First-principles data

DFT (PBEsol) predicts that Lu3NiGa2Al3 [P-62m] (on the lattice of Sc3NiGa2Al3) has a calculated band gap of 0.0 eV.